Simulation summary

## AB-type thermal ALD process (A = [RhCl(PF3)2]2, B = Si2H6) for RhSi on Si-terminated RhSi(011) in the MnP structure (lattice constants b < a < c), doses: 10 Pa for 2 s then 100 Pa for 10 s, with 5 s purges
a mean-field microkinetic model on RPBE//rev-vdW-DF2 (worse than guessing on published processes) results
remark: this model missed its lab check; growth from the precursor alone may be false; some by-products' volatility is assumed; saturation is unsure, as dense layers rebuild the surface; no growth of RhSi; that may be false, as this functional puts deposition too far uphill
net Si growth per cycle (100 °C): 0.00 atoms/nm²

## thermal ALD of TiSi2 from Ti(CH3CH(CH3)O)4 with subsequent SiH4 doses, on the (021) face (a < c < b) of C49-TiSi2 terminated by Si, doses: 10 Pa for 2 s then 100 Pa for 10 s, with 5 s purges
a mean-field microkinetic model on rev-vdW-DF2 (worse than guessing on published processes) results
remark: this model missed its lab check; growth from the precursor alone may be false; the model has no sink for the precursor's carbon, so any that stays limits growth; no growth of TiSi2, with solid SiC favoured; that may be false, as this functional puts deposition too far uphill
net Si growth per cycle (100 °C): 0.00 atoms/nm²
net Ti growth per cycle (100 °C): 0.00 atoms/nm²
net Si growth per cycle (200 °C): 0.00 atoms/nm²
net Ti growth per cycle (200 °C): 0.00 atoms/nm²
net Si growth per cycle (300 °C): 0.00 atoms/nm²
net Ti growth per cycle (300 °C): 0.00 atoms/nm²

## thermal ALD of Ti5Si3 on Si/Ti-terminated Ti5Si3(0001) using TiI4, SiH4 and H2 in sequence, doses: 10 Pa for 2 s then 100 Pa for 10 s then 100 Pa for 10 s, with 5 s purges
a mean-field microkinetic model on rev-vdW-DF2 (worse than guessing on published processes) results
remark: this model missed its lab check; no growth of Ti5Si3, with solid TiH2 favoured; that may be false, as this functional puts deposition too far uphill
net Si growth per cycle (100 °C): 0.00 atoms/nm²
net Ti growth per cycle (100 °C): 0.00 atoms/nm²